r²SCAN+rVV10 predicts that Zn₃In₂Te₆ in R3 (temp. 600 K) has a frequency below which heat is carried (50%) of 24 cm-1 and a frequency below which heat is carried (90%) of 51 cm-1. DFT-r2SCAN predicts that Mg2CoCr3S8 in R-3m has an isochoric specific heat at 298 K of 0.583 J/(g K). HSE06+SOC gives electrons in AgCuCdSiS4 in I-4 a Seebeck coefficient at 600 K (doping 1e+18 per cm³) of -395 μV/K, a Seebeck coefficient at 600 K (doping 1e+19 per cm³) of -206 μV/K and a Seebeck coefficient at 600 K (doping 1e+20 per cm³) of -68 μV/K. DFT-r2SCAN predicts that La5Ru3Al2 in I213 has a mean linear thermal expansion (100 K) of 9.9 ppm/K, a mean linear thermal expansion (200 K) of 11.6 ppm/K, a mean linear thermal expansion (300 K) of 12.0 ppm/K, a mean linear thermal expansion (400 K) of 12.1 ppm/K, a mean linear thermal expansion (500 K) of 12.2 ppm/K and a mean linear thermal expansion (700 K) of 12.3 ppm/K.